Relaxed structures from a DFT study of a Si vacancy near the interface of nitrided SiO2 on the polar faces of 4H-SiC

They can include metastable forms and reference structures, such as a clean host or a free molecule. Learned potentials proposed many of the starting structures, and made any amorphous part.

A periodic cell (C83H3N13O62Si121, net moment 2 μB), relaxed in HSE06:
282
Lattice="11.0972 0 0 -0.4268 11.089 0 -0.4669 -0.38 26.8402" pbc="T T T"
C 7.964 0.707 0.574
C 3.259 7.293 0.733
C 0.179 7.947 0.71
C 2.006 2.067 0.752
C 10.106 2.945 0.839
C 6.311 6.519 0.78
C 1.187 5.062 0.912
N 8.351 8.792 0.924
N 5.377 9.57 0.906
N 10.52 10.977 0.937
N 4.974 1.387 0.977
N 7.069 3.614 1.012
N 4.163 4.287 1.024
N 9.222 5.828 1.045
N 2.421 10.254 0.985
Si 9.706 1.14 1.347
Si 4.999 7.856 1.319
Si 10.024 9.293 1.33
Si 7.077 10.012 1.286
Si 1.551 0.331 1.4
Si 6.653 1.91 1.389
Si 3.726 2.597 1.42
Si 8.021 7.081 1.434
Si 1.963 8.555 1.371
Si 4.111 10.763 1.404
Si 0.739 3.336 1.471
Si 8.75 4.142 1.47
Si 5.813 4.779 1.477
Si 2.914 5.514 1.481
Si -0.189 6.253 1.505
C 9.658 1.141 3.249
C 4.964 7.772 3.227
C 10.107 9.247 3.241
C 7.102 10.034 3.207
C 1.551 0.391 3.288
C 6.676 1.865 3.28
C 3.668 2.601 3.319
C 0.71 3.338 3.337
C 8.802 4.096 3.335
C 5.822 4.827 3.34
C 7.951 7.063 3.304
C 1.963 8.504 3.267
C 4.115 10.737 3.284
C 2.845 5.555 3.354
C -0.149 6.293 3.354
Si 6.252 0.144 3.902
Si 3.26 0.872 3.928
Si 0.275 1.615 3.934
Si 8.376 2.359 3.915
Si 5.382 3.09 3.948
Si 7.521 5.336 3.943
Si 4.551 6.063 3.938
Si 1.562 6.794 3.943
Si 9.662 7.549 3.929
Si 6.67 8.303 3.879
Si 3.685 9.008 3.89
Si 0.701 9.757 3.916
Si 8.812 10.49 3.864
Si 2.393 3.821 4.001
Si 10.519 4.566 3.963
C 6.258 0.139 5.796
C 3.275 0.869 5.811
C 0.274 1.613 5.827
C 8.382 2.359 5.801
C 5.369 3.088 5.847
C 10.498 4.596 5.84
C 7.506 5.339 5.815
C 4.543 6.06 5.816
C 1.562 6.801 5.826
C 9.662 7.56 5.809
C 6.668 8.287 5.781
C 3.694 9.004 5.79
C 0.719 9.77 5.826
C 8.811 10.477 5.758
C 2.35 3.815 5.924
Si 9.661 1.098 6.392
Si 6.677 1.86 6.429
Si 8.781 4.108 6.4
Si 5.809 4.821 6.441
Si 2.842 5.562 6.444
Si -0.158 6.329 6.418
Si 7.953 7.062 6.423
Si 4.973 7.782 6.428
Si 1.995 8.524 6.441
Si 10.106 9.281 6.425
Si 7.111 9.999 6.412
Si 4.131 10.725 6.425
Si 1.586 0.418 6.462
Si 3.651 2.575 6.49
Si 0.578 3.336 6.598
C 9.677 1.085 8.257
C 6.702 1.858 8.308
C 8.791 4.122 8.258
C 5.803 4.792 8.322
C 2.895 5.585 8.307
C -0.159 6.372 8.283
C 7.971 7.06 8.311
C 4.999 7.778 8.315
C 2.015 8.523 8.331
C 10.148 9.316 8.312
C 7.132 9.995 8.301
C 4.162 10.709 8.315
C 1.699 0.517 8.377
C 3.592 2.482 8.393
Si 10.086 2.849 8.69
Si -0.065 -0.039 8.943
Si 7.989 0.626 8.927
Si 7.116 3.588 8.927
Si 1.171 5.208 8.866
Si 9.26 5.826 8.916
Si 6.26 6.535 8.944
Si 8.429 8.794 8.935
Si 5.439 9.485 8.946
Si 5.005 1.336 8.951
C 2.389 1.746 9.042
Si 4.088 4.279 8.971
Si 3.304 7.293 8.966
Si 0.299 8.063 8.953
Si 2.465 10.241 8.968
C 2.123 2.022 10.521
C 10.152 2.85 10.572
C 1.192 5.123 10.715
C -0.078 -0.093 10.831
C 8.018 0.636 10.814
C 5.03 1.348 10.832
C 7.163 3.591 10.81
C 9.291 5.81 10.806
C 6.293 6.54 10.834
C 8.438 8.783 10.824
C 5.443 9.478 10.844
C 4.165 4.322 10.861
C 3.305 7.271 10.863
C 0.301 8.026 10.852
C 2.459 10.216 10.866
Si 0.805 3.313 10.993
Si 9.749 1.162 11.373
Si 6.731 1.869 11.426
Si 3.738 2.581 11.423
Si 8.91 4.06 11.36
Si 8.011 7.049 11.417
Si 7.148 10.002 11.444
Si 1.629 0.39 11.463
Si 5.891 4.815 11.465
Si 2.869 5.543 11.476
Si -0.099 6.281 11.459
Si 5.011 7.748 11.491
Si 2.009 8.49 11.484
Si 10.141 9.286 11.463
Si 4.171 10.715 11.463
C 0.811 3.275 12.739
C 9.761 1.177 13.277
C 6.717 1.879 13.291
C 3.717 2.593 13.332
C 8.95 4.034 13.278
C 8.029 7.053 13.278
C 7.14 10.006 13.327
C 4.17 10.7 13.348
C 5.94 4.821 13.376
C 2.852 5.491 13.406
C -0.095 6.238 13.402
C 4.998 7.713 13.409
C 1.995 8.472 13.365
C 10.14 9.309 13.369
C 1.628 0.406 13.454
Si 0.397 1.827 13.812
Si 2.245 3.717 13.812
Si -0.321 4.354 13.778
Si 6.287 0.158 13.933
Si 8.445 2.356 13.881
Si 7.711 5.316 13.88
Si 9.708 7.572 13.931
Si 3.712 8.972 13.923
Si 8.835 10.561 13.913
Si 3.366 0.878 13.982
Si 5.452 3.118 13.965
Si 4.583 5.95 14.037
Si 6.733 8.257 13.955
Si 0.746 9.734 14.047
Si 1.593 6.717 14.067
C 0.758 3.294 15.071
H 6.754 8.254 15.435
O 8.428 2.205 15.522
O 8.023 5.417 15.49
O 3.509 8.93 15.544
O 8.59 10.765 15.546
O 3.667 0.967 15.606
N 9.543 7.758 15.644
N 6.335 0.421 15.672
N 5.39 3.1 15.727
O 4.569 5.665 15.675
N 1.652 6.786 15.847
N 0.758 9.422 15.793
Si 7.958 0.777 16.162
H 0.717 3.284 16.157
Si 5.081 1.465 16.272
Si 2.148 8.43 16.27
Si 9.033 6.295 16.399
Si 5.032 4.488 16.714
O 10.402 5.426 16.686
Si -0.595 8.767 16.676
Si 0.638 6.252 17.172
O 7.95 0.891 17.742
O 6.144 5.172 17.685
O 8.25 6.743 17.71
O 0.049 7.677 17.705
O 3.946 3.924 17.823
O 2.591 8.427 17.8
O 9.802 9.686 17.809
O 4.924 1.518 17.887
Si 6.905 6.344 18.493
O 1.171 5.659 18.61
Si 4.009 2.577 18.737
O 5.999 7.677 18.665
O 0.292 0.65 18.815
O 2.527 1.974 18.931
Si 7.638 0.383 19.236
Si 10.026 10.467 19.202
Si 2.481 8.852 19.337
O 6.043 10.342 19.265
O 2.082 10.416 19.369
Si 1.733 0.736 19.554
O 9.006 -0.267 19.749
Si 5.557 8.843 19.701
O 7.46 5.813 19.906
O 3.968 8.77 19.947
Si 0.691 6.38 20.026
O 7.424 1.715 20.12
O 10.152 6.208 20.124
O 1.444 7.839 20.076
O 4.608 2.774 20.216
O -0.372 9.83 20.56
Si 8.811 5.507 20.742
O 8.922 3.878 20.839
O 6.235 8.481 21.113
O 1.43 0.875 21.152
Si 7.911 2.7 21.32
O 1.19 5.682 21.405
Si 5.117 2.608 21.739
Si 0.21 10.701 21.824
O 6.537 3.379 21.867
O 5.433 1.075 22.173
O 8.554 6.094 22.216
O 7.625 10.421 22.16
O 8.626 1.843 22.497
Si 6.62 9.211 22.483
O 10.527 0.09 22.762
O 3.989 3.12 22.76
O 1.25 9.941 22.809
Si 8.97 0.344 23.006
Si 1.284 5.778 23.011
O 5.335 9.813 23.245
O 7.341 8.146 23.412
Si 5.286 0.231 23.545
O 1.832 4.362 23.525
Si 7.723 6.595 23.486
O 2.326 6.913 23.484
O 6.384 5.71 23.696
O -0.101 6.104 23.766
O 3.729 0.203 23.89
Si 3.179 3.661 24.039
Si 2.024 10.367 24.174
O 8.619 0.028 24.572
O 4.563 7.321 24.716
O 6.139 0.857 24.793
O 4.183 4.687 24.784
O 8.631 6.537 24.801
Si 2.967 7.525 24.825
Si 5.277 5.87 24.851
O 2.531 9.056 24.944
O 1.509 0.152 25.145
O 2.634 2.548 25.081
Si 10.112 6.05 25.12
O -0.062 2.176 25.252
O 8.264 2.366 25.381
Si 7.597 0.865 25.531
O 9.958 4.476 25.507
Si 1.418 1.668 25.71
Si 9.721 2.917 25.862
O 6.084 5.869 26.242
O 2.518 6.719 26.168
O -0.321 7.142 26.157
H 0.766 4.687 26.663

A periodic cell (C83H3N13O62Si121), relaxed in HSE06:
282
Lattice="11.0972 0 0 -0.4268 11.089 0 -0.4669 -0.38 26.8402" pbc="T T T"
C 7.963 0.726 0.566
C 2.005 2.088 0.734
C 3.261 7.321 0.715
C 0.178 7.974 0.702
C 10.102 2.966 0.823
C 6.311 6.545 0.778
C 1.186 5.09 0.89
N 8.348 8.815 0.925
N 5.377 9.596 0.901
N 10.518 10.999 0.928
N 4.979 1.405 0.954
N 7.066 3.636 1.001
N 4.164 4.313 1.005
N 9.22 5.853 1.038
N 2.423 10.279 0.971
Si 9.701 1.162 1.334
Si 4.999 7.884 1.313
Si 10.021 9.317 1.326
Si 7.076 10.036 1.285
Si 1.551 0.353 1.385
Si 6.652 1.931 1.377
Si 3.732 2.617 1.39
Si 0.738 3.361 1.444
Si 8.019 7.105 1.435
Si 1.963 8.582 1.36
Si 4.111 10.788 1.394
Si 8.746 4.164 1.457
Si 5.812 4.803 1.467
Si 2.917 5.548 1.45
Si -0.189 6.28 1.492
C 9.649 1.164 3.233
C 4.963 7.804 3.223
C 10.102 9.274 3.239
C 7.098 10.06 3.209
C 1.549 0.414 3.27
C 6.672 1.887 3.271
C 3.679 2.62 3.28
C 0.714 3.366 3.308
C 8.797 4.117 3.321
C 5.822 4.852 3.333
C 2.851 5.601 3.314
C -0.15 6.323 3.34
C 7.949 7.087 3.306
C 1.96 8.536 3.259
C 4.109 10.766 3.278
Si 6.244 0.169 3.902
Si 3.253 0.903 3.918
Si 0.267 1.635 3.894
Si 8.37 2.381 3.909
Si 5.38 3.115 3.935
Si 2.424 3.863 3.922
Si 10.514 4.595 3.931
Si 7.521 5.358 3.944
Si 4.553 6.095 3.925
Si 1.561 6.825 3.928
Si 9.66 7.575 3.928
Si 6.668 8.329 3.88
Si 3.68 9.038 3.887
Si 0.696 9.787 3.911
Si 8.807 10.516 3.864
C 6.241 0.164 5.799
C 3.254 0.909 5.81
C 0.258 1.644 5.775
C 8.364 2.378 5.799
C 5.363 3.114 5.838
C 2.41 3.876 5.794
C 10.508 4.609 5.805
C 7.513 5.353 5.823
C 4.55 6.096 5.805
C 1.559 6.839 5.814
C 9.659 7.581 5.812
C 6.664 8.312 5.784
C 3.683 9.038 5.791
C 0.705 9.807 5.825
C 8.803 10.509 5.765
Si 9.651 1.136 6.394
Si 6.654 1.884 6.435
Si 0.701 3.37 6.375
Si 8.794 4.113 6.402
Si 5.803 4.844 6.442
Si 2.847 5.602 6.415
Si -0.158 6.343 6.406
Si 7.947 7.081 6.428
Si 4.966 7.814 6.428
Si 1.981 8.566 6.442
Si 10.095 9.307 6.433
Si 7.098 10.026 6.416
Si 4.107 10.761 6.431
Si 1.554 0.465 6.46
Si 3.635 2.625 6.47
C 0.777 3.3 8.236
C 9.643 1.124 8.267
C 6.617 1.884 8.321
C 8.8 4.109 8.267
C 5.781 4.812 8.331
C 2.855 5.61 8.288
C -0.155 6.337 8.274
C 7.957 7.069 8.319
C 4.972 7.8 8.317
C 1.98 8.599 8.336
C 10.127 9.328 8.327
C 7.104 10.014 8.308
C 4.11 10.753 8.326
C 1.582 0.669 8.39
C 3.435 2.597 8.393
C 1.852 2.267 8.798
Si 10.077 2.849 8.812
Si 1.151 5.114 8.838
Si 7.941 0.649 8.935
Si 7.093 3.598 8.93
Si 9.25 5.823 8.913
Si 6.238 6.547 8.949
Si 0.285 8.059 8.948
Si 8.41 8.807 8.946
Si -0.097 -0.006 8.969
Si 4.876 1.392 8.971
Si 4.045 4.306 8.98
Si 3.266 7.323 8.96
Si 5.402 9.512 8.957
Si 2.399 10.353 8.992
C 10.11 2.819 10.649
C 1.178 5.086 10.687
C 8.016 0.62 10.827
C 7.142 3.571 10.815
C 9.28 5.792 10.803
C 6.27 6.501 10.841
C 0.303 8.013 10.848
C 8.455 8.785 10.836
C 0.007 -0.031 10.871
C 5.011 1.312 10.857
Si 0.831 3.243 10.864
C 4.077 4.207 10.885
C 3.294 7.238 10.861
C 5.448 9.45 10.857
C 2.474 10.2 10.893
Si 9.752 1.144 11.415
Si 6.721 1.849 11.441
Si 8.886 4.045 11.375
Si -0.103 6.257 11.432
Si 8.005 7.032 11.417
Si 5.845 4.756 11.476
Si 2.841 5.496 11.472
Si 5.001 7.717 11.494
Si 2.007 8.467 11.491
Si 10.181 9.302 11.477
Si 7.152 9.985 11.456
Si 4.187 10.675 11.488
Si 1.791 0.434 11.626
Si 3.659 2.394 11.575
C 0.907 3.159 12.644
C 9.776 1.139 13.304
C 6.732 1.848 13.311
C 8.96 4.003 13.277
C 8.034 7.022 13.279
C 7.153 9.976 13.343
C 5.943 4.783 13.385
C 2.853 5.452 13.4
C -0.081 6.194 13.372
C 5.001 7.677 13.414
C 2.001 8.434 13.377
C 10.158 9.276 13.384
C 4.181 10.668 13.386
C 3.759 2.55 13.456
C 1.655 0.346 13.582
Si -0.293 4.305 13.69
Si 0.422 1.776 13.805
Si 2.271 3.673 13.802
Si 8.465 2.324 13.894
Si 7.718 5.286 13.881
Si 9.719 7.531 13.925
Si 3.718 8.931 13.94
Si 8.852 10.523 13.933
Si 6.306 0.126 13.96
Si 5.484 3.086 14.016
Si 4.584 5.911 14.039
Si 6.737 8.224 13.96
Si 3.391 0.832 14.091
Si 1.597 6.672 14.066
Si 0.757 9.684 14.092
C 0.751 3.282 14.994
H 6.758 8.214 15.44
O 8.461 2.179 15.535
O 8.015 5.381 15.493
N 9.559 7.703 15.642
O 3.513 8.874 15.56
O 8.617 10.729 15.567
N 6.373 0.393 15.7
O 3.717 0.913 15.705
O 4.566 5.621 15.677
N 5.453 3.073 15.776
N 0.767 9.357 15.83
N 1.65 6.726 15.85
H 0.666 3.31 16.076
Si 7.996 0.752 16.179
Si 5.138 1.441 16.327
Si 2.156 8.363 16.286
Si 9.039 6.244 16.399
Si 5.045 4.464 16.732
O 10.402 5.368 16.692
Si -0.592 8.707 16.695
Si 0.638 6.193 17.179
O 6.136 5.171 17.707
O 8.264 6.707 17.709
O 0.047 7.614 17.721
O 7.988 0.883 17.758
O 3.946 3.897 17.824
O 2.607 8.345 17.814
O 9.797 9.626 17.824
O 4.987 1.512 17.943
Si 6.914 6.339 18.5
O 1.175 5.61 18.621
O 6.024 7.684 18.659
O 0.304 0.605 18.795
Si 4.024 2.561 18.752
O 2.55 1.929 18.917
Si 7.657 0.377 19.248
Si 10.033 10.43 19.203
Si 2.496 8.811 19.338
O 6.056 10.341 19.271
O 2.089 10.372 19.345
Si 1.745 0.694 19.533
Si 5.574 8.84 19.701
O 8.595 10.806 19.762
O 7.463 5.818 19.918
O 3.985 8.755 19.948
Si 0.698 6.352 20.028
O 7.441 1.71 20.129
O 10.158 6.2 20.127
O 1.46 7.805 20.084
O 4.594 2.796 20.235
O -0.363 9.798 20.56
Si 8.816 5.509 20.75
O 8.928 3.881 20.847
O 1.44 0.846 21.13
O 6.251 8.478 21.113
Si 7.92 2.701 21.327
O 1.19 5.656 21.411
Si 5.121 2.62 21.748
Si 0.214 10.684 21.816
O 6.545 3.382 21.87
O 5.433 1.084 22.167
O 8.562 6.105 22.221
O 7.617 10.434 22.166
O 8.638 1.849 22.504
Si 6.618 9.217 22.483
O 10.531 0.084 22.747
O 4 3.136 22.774
O 1.253 9.935 22.808
Si 8.977 0.347 23.006
Si 1.288 5.787 23.013
O 5.323 9.816 23.231
O 7.339 8.158 23.417
Si 5.284 0.236 23.536
O 1.84 4.38 23.549
Si 7.726 6.608 23.487
O 2.327 6.933 23.468
O 6.39 5.717 23.696
O -0.097 6.121 23.765
O 3.727 0.22 23.881
Si 3.189 3.676 24.051
Si 2.025 10.38 24.167
O 8.632 0.036 24.575
O 4.568 7.335 24.696
O 6.144 0.856 24.781
O 4.192 4.7 24.798
Si 5.282 5.886 24.849
O 8.633 6.558 24.802
Si 2.973 7.544 24.807
O 2.543 9.075 24.94
O 1.503 0.166 25.13
O 2.642 2.556 25.082
Si 10.113 6.069 25.116
O -0.064 2.194 25.236
O 8.26 2.378 25.367
Si 7.599 0.875 25.522
O 9.953 4.493 25.497
Si 1.414 1.682 25.696
Si 9.716 2.933 25.846
O -0.32 7.166 26.15
O 6.09 5.904 26.24
O 2.522 6.743 26.151
H 0.761 4.718 26.641

A periodic cell (C83H3N13O62Si121, charge -1, net moment 1 μB), relaxed in HSE06:
282
Lattice="11.0972 0 0 -0.4268 11.089 0 -0.4669 -0.38 26.8402" pbc="T T T"
C 7.972 0.722 0.568
C 2.009 2.084 0.746
C 3.264 7.313 0.719
C 0.182 7.966 0.707
C 10.11 2.962 0.834
C 6.313 6.543 0.771
C 1.189 5.081 0.902
N 8.35 8.811 0.912
N 5.38 9.591 0.896
N 10.523 10.995 0.928
N 4.982 1.404 0.958
N 7.075 3.634 1
N 4.168 4.308 1.006
N 9.225 5.848 1.036
N 2.424 10.275 0.974
Si 5.001 7.88 1.318
Si 10.022 9.312 1.327
Si 7.08 10.03 1.287
Si 1.553 0.35 1.405
Si 9.713 1.157 1.351
Si 6.659 1.928 1.38
Si 3.735 2.614 1.409
Si 8.022 7.102 1.431
Si 1.967 8.574 1.363
Si 4.113 10.784 1.401
Si 0.743 3.355 1.47
Si 8.755 4.161 1.471
Si 5.818 4.802 1.464
Si 2.919 5.537 1.466
Si -0.186 6.271 1.506
C 9.664 1.162 3.248
C 4.965 7.8 3.221
C 1.966 8.523 3.25
C 10.101 9.266 3.227
C 7.103 10.057 3.204
C 1.55 0.408 3.284
C 6.685 1.881 3.263
C 3.682 2.618 3.296
C 0.72 3.358 3.33
C 8.809 4.115 3.332
C 5.828 4.855 3.321
C 2.853 5.585 3.329
C 7.95 7.085 3.295
C 4.115 10.76 3.277
C -0.148 6.311 3.351
Si 6.249 0.167 3.903
Si 3.258 0.893 3.933
Si 0.281 1.636 3.947
Si 8.38 2.378 3.917
Si 5.399 3.115 3.924
Si 7.527 5.358 3.94
Si 4.555 6.089 3.928
Si 1.564 6.816 3.937
Si 9.66 7.57 3.924
Si 6.67 8.326 3.879
Si 3.681 9.033 3.89
Si 0.696 9.767 3.907
Si 8.813 10.513 3.868
Si 2.418 3.85 3.968
Si 10.528 4.581 3.974
C 6.247 0.163 5.795
C 3.263 0.895 5.811
C 0.281 1.644 5.837
C 8.379 2.378 5.798
C 5.401 3.12 5.801
C 7.518 5.361 5.808
C 4.55 6.093 5.804
C 1.56 6.824 5.815
C 9.651 7.577 5.797
C 6.662 8.314 5.777
C 3.683 9.033 5.789
C 0.701 9.771 5.785
C 8.806 10.509 5.761
C 2.408 3.856 5.854
C 10.53 4.588 5.853
Si 9.665 1.135 6.406
Si 6.672 1.884 6.432
Si 3.684 2.611 6.448
Si 8.79 4.119 6.405
Si 5.813 4.85 6.432
Si 2.848 5.593 6.429
Si -0.165 6.349 6.41
Si 7.945 7.085 6.42
Si 4.964 7.814 6.428
Si 1.977 8.553 6.444
Si 10.096 9.299 6.426
Si 7.102 10.028 6.415
Si 4.111 10.758 6.436
Si 1.566 0.41 6.499
Si 0.72 3.347 6.558
C 1.568 0.348 8.305
C 9.654 1.134 8.269
C 6.674 1.875 8.318
C 3.852 2.664 8.275
C 8.72 4.144 8.261
C 5.79 4.861 8.316
C 2.845 5.605 8.295
C -0.192 6.423 8.269
C 7.94 7.084 8.307
C 4.968 7.806 8.316
C 1.996 8.542 8.336
C 10.075 9.323 8.312
C 7.098 10.018 8.305
C 4.118 10.742 8.327
C 0.576 3.509 8.436
Si 9.956 2.887 8.814
Si 1.104 5.245 8.844
Si -0.081 -0.035 8.928
Si 7.964 0.648 8.928
Si 7.055 3.618 8.919
Si 9.227 5.848 8.9
Si 6.242 6.574 8.939
Si 0.264 8.108 8.933
Si 8.392 8.807 8.932
Si 5.393 9.52 8.949
Si 4.949 1.371 8.959
Si 4.086 4.351 8.964
Si 3.263 7.316 8.954
Si 2.379 10.31 8.957
Si 0.749 3.316 10.378
C 10.05 2.836 10.662
C 1.157 5.137 10.704
C -0.118 -0.087 10.846
C 7.967 0.64 10.825
C 7.109 3.602 10.808
C 9.261 5.812 10.794
C 6.265 6.553 10.836
C 0.273 8.045 10.84
C 8.405 8.788 10.828
C 4.942 1.381 10.856
C 4.129 4.341 10.872
C 3.27 7.29 10.862
C 5.401 9.495 10.854
C 2.405 10.272 10.887
Si 9.705 1.152 11.4
Si 6.68 1.88 11.431
C 1.834 2.272 11.361
Si 8.853 4.061 11.355
Si -0.118 6.292 11.412
Si 7.988 7.052 11.41
Si 7.113 10.005 11.446
Si 3.69 2.631 11.535
Si 5.857 4.826 11.469
Si 2.825 5.551 11.466
Si 4.979 7.758 11.486
Si 1.975 8.517 11.48
Si 10.114 9.291 11.462
Si 4.123 10.733 11.475
Si 1.558 0.404 11.562
C 1.101 2.979 12.591
C 8.967 4.007 13.25
C 9.768 1.14 13.298
C 6.731 1.865 13.304
C -0.081 6.192 13.346
C 8.027 7.032 13.277
C 7.135 9.989 13.337
C 3.789 2.586 13.441
C 5.954 4.808 13.388
C 2.856 5.469 13.401
C 4.991 7.698 13.412
C 1.985 8.443 13.374
C 10.137 9.273 13.383
C 4.164 10.687 13.372
Si -0.259 4.281 13.548
C 1.629 0.332 13.562
Si 0.423 1.754 13.815
Si 2.301 3.68 13.818
Si 6.29 0.143 13.942
Si 8.468 2.331 13.877
Si 7.731 5.295 13.873
Si 9.712 7.527 13.917
Si 3.703 8.951 13.928
Si 8.836 10.528 13.925
Si 3.375 0.855 14.043
Si 5.498 3.105 14.013
Si 4.585 5.931 14.036
Si 6.728 8.237 13.954
Si 1.592 6.679 14.051
Si 0.742 9.685 14.086
C 0.721 3.316 14.914
H 6.755 8.225 15.435
O 8.452 2.19 15.523
O 8.026 5.373 15.49
N 9.566 7.692 15.641
O 3.501 8.893 15.553
O 8.596 10.734 15.563
N 6.353 0.406 15.687
O 3.692 0.949 15.668
O 4.566 5.637 15.68
N 5.456 3.088 15.778
N 1.641 6.736 15.845
N 0.754 9.366 15.831
H 0.53 3.435 15.973
Si 7.977 0.763 16.161
Si 5.115 1.454 16.303
Si 2.146 8.375 16.273
Si 9.046 6.235 16.395
Si 5.043 4.475 16.727
O 10.407 5.365 16.712
Si -0.597 8.704 16.691
Si 0.64 6.203 17.177
O 7.972 0.892 17.745
O 6.131 5.178 17.713
O 8.268 6.703 17.706
O 0.043 7.619 17.727
O 3.946 3.906 17.826
O 2.598 8.358 17.805
O 9.786 9.622 17.823
O 4.96 1.508 17.923
Si 6.917 6.345 18.495
O 1.184 5.621 18.621
Si 4.016 2.563 18.74
O 6.032 7.692 18.656
O 0.301 0.603 18.786
O 2.537 1.942 18.915
Si 7.652 0.386 19.233
Si 10.027 10.432 19.194
Si 2.493 8.818 19.329
O 6.053 10.348 19.269
O 2.09 10.381 19.35
Si 1.74 0.701 19.527
Si 5.573 8.846 19.696
O 9.018 -0.268 19.751
O 7.463 5.828 19.918
O 3.984 8.757 19.937
Si 0.699 6.36 20.023
O 7.433 1.716 20.119
O 10.158 6.203 20.125
O 1.46 7.814 20.085
O 4.592 2.779 20.227
O -0.371 9.806 20.558
Si 8.816 5.512 20.745
O 8.922 3.883 20.838
O 1.431 0.856 21.123
O 6.243 8.485 21.111
Si 7.913 2.703 21.319
O 1.187 5.662 21.408
Si 5.116 2.613 21.741
Si 0.211 10.693 21.812
O 6.537 3.383 21.861
O 5.439 1.081 22.171
O 8.566 6.1 22.22
O 7.624 10.431 22.157
O 8.63 1.85 22.495
Si 6.624 9.218 22.48
O 10.529 0.093 22.745
O 3.993 3.125 22.766
O 1.253 9.947 22.803
Si 8.973 0.35 23.004
Si 1.283 5.783 23.012
O 5.336 9.819 23.238
O 7.349 8.155 23.407
Si 5.292 0.237 23.544
O 1.84 4.374 23.537
Si 7.731 6.603 23.486
O 2.318 6.93 23.468
O 6.392 5.717 23.687
O -0.102 6.11 23.765
O 3.733 0.214 23.881
Si 3.186 3.67 24.047
Si 2.026 10.381 24.168
O 8.627 0.032 24.568
O 4.565 7.333 24.669
O 6.15 0.86 24.786
O 4.194 4.697 24.78
Si 5.281 5.887 24.84
O 8.635 6.552 24.801
Si 2.971 7.538 24.806
O 2.538 9.069 24.932
O 1.508 0.168 25.131
O 2.641 2.553 25.08
Si 10.114 6.06 25.125
O -0.057 2.19 25.244
O 8.272 2.371 25.37
Si 7.607 0.871 25.534
O 9.955 4.485 25.496
Si 1.419 1.68 25.712
Si 9.725 2.927 25.862
O 2.537 6.732 26.149
O 6.085 5.912 26.228
O -0.315 7.156 26.151
H 0.763 4.703 26.653
